{"compound": "monoclinic LaScGeO5", "space_group": "No. 15", "system": "point defect S_O (site 1 of 3), 3.33% S-doped", "method": "HISS+SOC", "calculated largest gap near EF [eV]": 4.730, "calculated gap between the highest occupied and lowest unoccupied levels [eV]": 4.730}
{"compound": "monoclinic Li2CaBr4(110) surface", "space_group": "No. 12", "system": "12.1 Å thick film", "method": "PBEsol+D3(BJ)", "ionization energy [eV]": 6.78}
{"compound": "chalcopyrite AgInS2", "space_group": "No. 122", "system": "point defect Cr_Ag, site fraction 1/8", "method": "PBEsol+U", "total spin magnetic moment of the cell [μB]": 4.927, "largest on-site spin moment [μB]": 4.090}
{"compound": "L12 Pt3Sn", "space_group": "No. 221", "system": "point defect Au_Sn, site fraction 1/8", "method": "DFT-LDA", "remark": "doubtful: it includes the strain energy of another functional's geometry", "substitutional energy [eV]": 1.83}
{"compound": "monoclinic HgGa2Se2Te2", "space_group": "No. 5", "system": "neutral point defect Ar_i, 35-site supercell, all Δμ = 0 relative to the elemental phases", "method": "r2SCAN meta-GGA", "ΔEf [eV]": 2.09}
{"compound": "ZrTi3Sb2P2", "space_group": "P3m1", "system": "neutral P vacancy (next to 6 Ti), 32-atom cell", "method": "optB88-vdW", "near-Fermi-level density of states (DOS, window half-width ≈ 0.4 eV) [states/eV per atom]": 0.591}
{"compound": "rhombohedral MgScAu4Al2", "space_group": "No. 166", "system": "neutral point defect Au_Al, 32-atom supercell", "method": "HISS", "near-Fermi-level density of states (DOS, window half-width ≈ 0.4 eV) [states/eV per atom]": 0.311}
{"compound": "WC-type RuB", "system": "point defect Ir_Ru, site fraction 1/18", "method": "r2SCAN meta-GGA", "unit-cell parameter a [angstrom]": 2.867, "c-axis length [angstrom]": 2.840, "average bond length at the dopant site (6 nearest neighbors) [angstrom]": 2.202, "ΔV_atom/V_atom [%]": 0.303}
{"compound": "tetragonal TiIrCoAl", "space_group": "No. 99", "system": "neutral point defect V_Co, 32-atom supercell", "method": "r2SCAN meta-GGA", "spin polarization around the Fermi energy [%]": 59.37, "largest on-site spin moment [μB]": 1.286}
{"compound": "monoclinic In3Al3As4Sb2", "space_group": "No. 8", "system": "neutral point defect V_Sb (next to 4 Al), 36-atom supercell", "method": "rev-vdW-DF2", "calculated gap between the highest occupied and lowest unoccupied levels [eV]": 0.000}
{"compound": "monoclinic ScAlN2", "space_group": "No. 12", "system": "point defect P_N (site 1 of 4), site fraction 1/16", "method": "TPSS", "remark": "doubtful: it includes the strain energy of another functional's geometry", "substitutional energy [eV]": 3.93}
{"compound": "NbO", "space_group": "Pm-3m", "system": "Li substituting for Nb, 16.7% Li", "method": "r2SCAN meta-GGA", "near-Fermi-level density of states (DOS, window half-width ≈ 0.4 eV) [states/eV per atom]": 0.379}
{"compound": "orthorhombic BaCO3", "space_group": "No. 44", "system": "point defect S_O (4-fold site), site fraction 1/18", "method": "HSE06 hybrid DFT", "calculated largest gap near EF [eV]": 5.386, "calculated gap between the highest occupied and lowest unoccupied levels [eV]": 5.386}
{"compound": "Ag6TeO8", "space_group": "R-3", "method": "DFT (PBEsol)", "unit-cell parameter a [angstrom]": 8.755, "c-axis length [angstrom]": 9.133}
{"compound": "Hf2NbSe2Te4", "space_group": "P3m1", "system": "neutral Se vacancy (site 1 of 2), 36-atom cell", "method": "rVV10", "near-Fermi-level density of states (DOS, window half-width ≈ 0.4 eV) [states/eV per atom]": 0.503}
{"compound": "tetragonal Pt3Ni", "space_group": "No. 139", "method": "PET-OMat-S (machine-learned potential)", "volume per atom [Å³ per atom]": 14.5}
{"compound": "Ge2ZrSnS2Se6", "space_group": "P1", "method": "r2SCAN+rVV10", "average bond length from Zr to its 6 closest atoms [angstrom]": 2.687}
{"compound": "cubic VMo", "space_group": "No. 227", "system": "neutral point defect v_Mo, 32-atom supercell", "method": "r2SCAN meta-GGA", "near-Fermi-level density of states (DOS, window half-width ≈ 0.4 eV) [states/eV per atom]": 0.973}
{"compound": "GdHg", "system": "film with its surfaces parallel to the (110) planes, approximately 13 Å thick, with Lu on the outermost Gd sites", "method": "r2SCAN meta-GGA", "net magnetization [μB/atom]": 2.41}
{"compound": "orthorhombic CaCu2As2", "space_group": "No. 67", "method": "r2SCAN meta-GGA", "near-Fermi-level density of states (DOS, window half-width ≈ 0.4 eV) [states/eV per atom]": 0.281}
{"compound": "WC-type HfS(11-20) surface", "system": "8.4 Å thick film", "method": "DFT-LDA", "remark": "doubtful: it includes the strain energy of another functional's geometry", "γ_surf [J/m^2]": 2.15}
{"compound": "rhombohedral Sc3In3AlN7", "space_group": "No. 160", "system": "point defect Y_Sc (site 1 of 3), site fraction 1/9", "method": "DFT (PBEsol)", "substitutional energy [eV]": 0.77}
{"compound": "monoclinic Cs2SrZn2Se4(010) surface", "space_group": "No. 12", "system": "6.3 Å thick film", "method": "r2SCAN meta-GGA", "γ_surf [J/m^2]": 0.50}
{"compound": "Na2Li2CaBi2", "space_group": "R-3m", "system": "(11-20) surface, 9.9 Å film", "method": "HSE06 hybrid DFT", "calculated minimum direct band gap [eV]": 1.003}